Computed values

Al2Co2Ni2CuAg in Cmmm, No. 65; TM (remark: doubtful: it includes the strain energy of another functional's geometry); mixing enthalpy with respect to Pmmm AlCoNiCu and Pmmm AlCoNiAg 11.63 meV/atom
Al4Co4Ni4Cu3Ag in Immm; HSE03 (remark: doubtful); mixing enthalpy with respect to Pmmm AlCoNiCu and Pmmm AlCoNiAg 5.151 meV/atom